At the r2SCAN+rVV10 level, the (010) surface plane of Sr-Pd-In compound SrPdIn$_2$ (Cmcm, #63) shows a specific surface energy of 0.81 J m⁻².
At the r2SCAN+rVV10 level, the (010) surface plane of sodium aluminum fluoride (NaAlF$_4$) (Cmcm, #63) shows a specific surface energy of 0.40 J m⁻².